DFT results

crystal, space group, method, remark, top zone-centre optical mode [cm⁻¹]
Br3 C1 Li1 N2 Sr2, "Fd-3m, no. 227", DFT (r2SCAN), without LO-TO splitting, 2144
MgZnNiF6, P-31c, r2SCAN+U, without LO-TO splitting, 544
O8 Ta1 Ti2 Y1, "C2/m, no. 12", DFT (r2SCAN), has imaginary modes; without LO-TO splitting, 844
N1 Ni1 O5 P1, "Pmn21, no. 31", r2SCAN+U+rVV10, without LO-TO splitting, 2031
Co1 Ni2, "Immm, no. 71", DFT (r2SCAN), without LO-TO splitting, 269
C6H6CaCl2N2O, "Pc, no. 7", r2SCAN+rVV10, without LO-TO splitting, 3509
Ba1 Nb2 O11 P2, "R-3m, no. 166", DFT (r2SCAN), has imaginary modes; without LO-TO splitting, 1192
Bi1 I1 In2 Se4, "Pnma, no. 62", r2SCAN+rVV10, without LO-TO splitting, 222
Ca2OsH6, Fm-3m, DFT (r2SCAN), without LO-TO splitting, 1972
C10H10LiNO3, C2, r2SCAN+rVV10, without LO-TO splitting, 3192
Au1 Co1 Se2, "R-3m, no. 166", DFT (r2SCAN), has imaginary modes; without LO-TO splitting, 321
Br7 Nb3 Se1, "P3m1, no. 156", r2SCAN+rVV10, without LO-TO splitting, 331